- Mg2PbSe2Te (Immm, No. 71), ε_[001] = +2.25%, uniaxial: HSE06 hybrid DFT calculated min. direct gap 1.649 eV, directional harmonic mean hole mass ⟨1/m_h*⟩⁻¹ 0.144 m_e, energy difference ΔE with respect to the unstrained lattice 3.461 meV per atom, uniaxial stress σ (positive in tension) 1.887 GPa
- Ga2ScSe6Y3 (Cm, No. 8), (100) plane strained biaxially by -0.8%: r2SCAN meta-GGA DOS near E_F (about ±0.4 eV) 0.467 states/eV per atom, energy difference ΔE with respect to the unstrained lattice 1.010 meV per atom, average in-plane stress (σ_xx + σ_yy)/2 (tensile > 0) -0.824 GPa
- MoSe3Te3W2 (P3m1, No. 156): PBEsol+DMFT largest persistent d-electron local moment in the paramagnet 0.139 Bohr magnetons, maximum equal-time d-shell moment 1.814 Bohr magnetons, QP mass enhancement 1.050
- Hg3HfSe2Br6 (P21/c), +3.38% shear strain between [100] and [010]: r2SCAN meta-GGA energy difference ΔE with respect to the unstrained lattice 1.410 meV per atom, shear stress component 0.428 GPa
- antiperovskite Co3CuN: TASK DOS near E_F (about ±0.2 eV) 0.456 states/eV per atom, near-E_F spin polarization -74.42 %, highest spin moment of any atom 1.713 Bohr magnetons
- Al4ScY3 (Im-3m, No. 229): HSE06 hybrid DFT DOS near E_F (about ±0.2 eV) 0.232 states/eV per atom
- Al3As2CuSe2 (P-4m2, No. 115): GGA-PBEsol Debye characteristic temperature from elastic data 331.8 K
- Hg3MgSTe3 (Pmm2, No. 25): HSE06 hybrid DFT (remark: doubtful: it includes the strain energy of another functional's geometry) enthalpy of formation -0.49 eV/atom